Calculated properties

DFT (PBEsol) gives TiTaCo4Pt2 (Pmm2) (remark: without LO-TO splitting) a highest Γ-point phonon frequency of 276 cm^-1.